[hybrid DFT (HSE06)] InAl7N8 in #8, Au substitutional on Al (Au_Al), an ordered alloy, on the 4b site with 4 N neighbours at a mean 1.90 Å: distance from the Au atom to its nearest neighbour, N (charge -2) = 2.21 Å, displacement of the Au atom from the lattice site (charge -2) = 0.26 Å
[DD-RSH-CAM] beta-Si3N4 in #176, Au in an interstitial position (Au_i): distance from the Au atom to its nearest neighbour, N (charge +2) = 2.37 Å, distance from the Au atom to its nearest neighbour, N (charge +1) = 2.36 Å, distance from the Au atom to its nearest neighbour, N (charge 0) = 2.53 Å, distance from the Au atom to its nearest neighbour, Si (charge -1) = 2.62 Å